Simulation summary

[r2SCAN meta-GGA] SiO2/HfO2 (amorphous, oxide dipole layer with Eu/Lu = 50/50) (remark: a learned potential made the glass): threshold voltage shift = -0.348 V, thickness increase = 2.57 Å, E_form per cation w.r.t. crystalline oxide = 0.013 eV
[r²SCAN+rVV10 with HSE06 band edges] Fm-3m Cu(111) on I-4 BPO4(100) (remark: this method failed a lab check: a barrier's change between two metals on one substrate): Schottky barrier to the conduction band = 2.28 eV, Schottky barrier to the valence band = 7.35 eV
[r²SCAN+rVV10] monolayer antimonene on CoSi2(110) (remark: the sheet didn't stay whole): ideal work of separation (unrelaxed) = 1.41 J/m2, interlayer distance = 2.37 Å, contact work function = 5.01 eV, vacuum level change (sheet-covered minus bare surface) = -0.557 eV
[r²SCAN+rVV10 with HSE06 band edges] P21/c La2Si2O7(001) covered by P42/mnm GeO2(101): valence band lineup (GeO2 measured from La2Si2O7) = -0.276 eV, conduction band lineup (GeO2 measured from La2Si2O7) = -3.47 eV
[HSE06 with r²SCAN's spin-orbit shift] 2D heterostructure HfS2/MoSeS: calculated band gap of MoSeS = 1.94 eV, calculated band gap of HfS2 = 2.01 eV
[r²SCAN+rVV10] P4/mmm FePt(001) on top of I-4 ZnGa2Se4(100): shortest nearest-neighbor distance across the interface = 2.44 Å, potential step due to the interface dipole = -1.33 eV
[HSE06+SOC] InAlAs (In content 75%)/InAsP (P content 62.5%) interface grown on InP(001): conduction band lineup (InAs0.375P0.625 measured from In0.75Al0.25As) = -0.0556 eV, valence band lineup (In0.75Al0.25As measured from InAs0.375P0.625) = 0.133 eV, calculated band gap of In0.75Al0.25As = 0.878 eV, calculated band gap of InAs0.375P0.625 = 0.956 eV
[r²SCAN+rVV10 with HSE06 band edges] P63/mmc C(0001) on I4/mcm AgAuF4(101) (remark: this method failed a lab check: a barrier's change between two metals on one substrate): Schottky barrier to the conduction band = 0.443 eV, Schottky barrier to the valence band = 1.86 eV
[r²SCAN+rVV10] Os(0001) on N-ended TaN(0001) (tungsten carbide structure): work of separation = 3.87 J/m2, adhesion work (no more than twice the surface energy of the metal) = 3.87 J/m2, Young contact angle θ_Y = 86.4 degrees, interfacial distance = 1.59 Å
[r2SCAN meta-GGA] Sc5Co2In4 (space group Pbam): largest local moment = 1.03 Bohr magnetons, magnetization = 0.00 T, absolute DOS spin polarization at E_F = 0.00 %, energy by which FM order is favored over the best competing order = -10 meV per magnetic atom
[r²SCAN+rVV10] P42/mnm RuO2(110) on top of Pm-3m HoMg(110): work of separation = 6.47 J/m2, shortest nearest-neighbor distance across the interface = 2.00 Å, Φ(RuO2) − Φ(HoMg) = 1.72 eV
[r²SCAN+rVV10] R-3m NaRhO2(0001) on top of P3221 SiO2(10-10): work of separation = 0.527 J/m2, shortest nearest-neighbor distance across the interface = 1.66 Å, potential step due to the interface dipole = -2.88 eV
[r²SCAN+rVV10] Fm-3m Au(111) on top of P4/nmm Ba2OTe(001): shortest nearest-neighbor distance across the interface = 2.90 Å, potential step due to the interface dipole = 2.22 eV
[r²SCAN+rVV10] Pm-3m ScF3(100) on top of Pm-3m BaZrO3(100): work of separation = 1.78 J/m2, shortest nearest-neighbor distance across the interface = 2.01 Å, potential step due to the interface dipole = 4.66 eV
[r²SCAN+rVV10] Fm-3m Rh(110) on Fd-3m La2Zr2O7(110) (remark: this method failed a lab check: work of separation): work of separation = 1.35 J/m2
[r²SCAN+rVV10] Cmcm Sr2Ta2O7(010) on top of F-43m VFeSb(110): work of separation = 1.04 J/m2, shortest nearest-neighbor distance across the interface = 1.95 Å, potential step due to the interface dipole = -0.990 eV
[r²SCAN+rVV10] Fd-3m La2Zr2O7(110) on top of I-42d CuGaS2(110): work of separation = 0.780 J/m2, shortest nearest-neighbor distance across the interface = 1.86 Å, potential step due to the interface dipole = -1.53 eV
[r²SCAN+rVV10 with HSE06 band edges] P-3m1 HfS2(0001) covered by F-43m AlP(110): valence band lineup (AlP measured from HfS2) = 0.508 eV, conduction band lineup (AlP measured from HfS2) = 0.927 eV
[r²SCAN+rVV10 with HSE06 band edges] Fm-3m Au(111) on I-42d AgInTe2(110), coincidence cell 2 (remark: this method failed a lab check: a barrier's change between two metals on one substrate): Schottky barrier to the conduction band = 0.217 eV, Schottky barrier to the valence band = 0.579 eV
[r²SCAN+rVV10 with HSE06 band edges] HfSeS on In2Se3-oct: conduction band lineup (HfSeS measured from In2Se3-oct) = 0.657 eV
[HSE06+SOC] GaAs/InGaAs (In content 75%) interface grown on In0.375Ga0.625As(110): conduction band lineup (In0.75Ga0.25As measured from GaAs) = -0.164 eV, valence band lineup (GaAs measured from In0.75Ga0.25As) = -0.0960 eV, calculated band gap of GaAs = 0.753 eV, calculated band gap of In0.75Ga0.25As = 0.493 eV
[dielectric-dependent PBE0] amorphous Ta0.8Hf0.2O2.4 on GaN (remark: a learned potential made the glass): calculated E_g of the dielectric = 5.75 eV
[r²SCAN+rVV10 with HSE06 band edges] Pnma Sb2Se3(100) covered by P63mc PbI2(0001) [4H polytype]: valence band lineup (PbI2 measured from Sb2Se3) = -1.07 eV, conduction band lineup (PbI2 measured from Sb2Se3) = -0.214 eV
[r²SCAN+rVV10 with HSE06 band edges] P63mc ZnS(10-10) [4H polytype] covered by Pmn21 Cu2HgSiS4(010): valence band lineup (Cu2HgSiS4 measured from ZnS) = 0.617 eV, conduction band lineup (Cu2HgSiS4 measured from ZnS) = -1.18 eV
[a dielectric-dependent hybrid+SOC] β-Ga2O3/β-AlIn0.5Ga0.5O3 on β-Al0.75Ga1.25O3(010): conduction band lineup (β-AlIn0.5Ga0.5O3 measured from β-Ga2O3) = -0.0548 eV, calculated band gap of β-Ga2O3 = 5.20 eV, calculated band gap of β-AlIn0.5Ga0.5O3 = 5.19 eV
[HSE06+SOC] HgMgS (Hg content 43.75%)/InGaP (In content 37.5%) interface grown on Ge(110) (remark: this method failed a lab check: barrier for electrons): conduction band lineup (In0.375Ga0.625P measured from Hg0.4375Mg0.5625S) = 0.659 eV
[r²SCAN+rVV10] R-3m RbDyS2(0001) on top of F-43m InP(111)A, coincidence cell 3: work of separation = 0.326 J/m2, shortest nearest-neighbor distance across the interface = 3.43 Å, potential step due to the interface dipole = -1.59 eV
[r²SCAN+rVV10 with HSE06 band edges] I4/mmm KrF2(101) on P-3m1 CaZn2P2(10-11): valence band lineup (KrF2 measured from CaZn2P2) = -1.37 eV, conduction band lineup (KrF2 measured from CaZn2P2) = 1.78 eV
[r²SCAN+rVV10] Pnma YCuS2(101) on top of Fd-3m Si(100), coincidence cell 2: shortest nearest-neighbor distance across the interface = 2.21 Å, potential step due to the interface dipole = -0.636 eV
[r²SCAN+rVV10] P-4m2 InGaP2(100) [zincblende (110)] on top of Pnma Sb2S3(100): work of separation = 0.396 J/m2, shortest nearest-neighbor distance across the interface = 2.70 Å, potential step due to the interface dipole = 0.423 eV
[r²SCAN+rVV10] Fm-3m Au(111) on top of F-43m AlP(111)A: shortest nearest-neighbor distance across the interface = 2.35 Å, potential step due to the interface dipole = -0.128 eV
[r²SCAN with HSE06 band edges] Bi/SiGe(001) stack: Schottky barrier to the conduction band = 0.571 eV, Schottky barrier to the valence band = 0.463 eV